DFT (LDA) gives Hf3TaP4 (space group P3m1) (remark: doubtful: it includes the strain energy of another functional's geometry) a formation energy of -1.2 eV/atom.
PET-MAD-S 1.6 (machine-learned potential) gives SnMoS4 (space group P2/m) (remark: doubtful: it includes the strain energy of another functional's geometry) a formation energy of -0.5 eV/atom.
DFT-r2SCAN predicts that Al₅Ir₂Nb (space group I4/mmm, #139) has a formation energy of -0.7 eV/atom.
PET-MAD-S 1.6 (machine-learned potential) predicts that SnCuAu₂ (space group Fm3̄m, #225) has a formation energy of 0.1 eV/atom.